* initially bare (110) surface of rutile SnO2 after exchanging 4.7 oxygen atoms per square nanometer for 2 chlorine atoms apiece, cell area 1.29 nm²: r²SCAN+rVV10 (remark: from a provisional projection; sensitive to the slab's thickness) average Cl–Sn ICOHP of added Cl bonded to 1 Sn -5.67 eV, mean ICOBI per Cl–Sn bond, added Cl with 1 Sn neighbours 0.76